Simulation summary

compound & space group & method & remark & mixing enthalpy with respect to Immm Ba2Zn3 and Immm Ba2Bi3 [meV atom⁻¹] \\
\hline
intermetallic Ba4Zn5Bi & C2/m & optB88-vdW & doubtful: the cell and its end members may not have kept one structure & 6.180 \\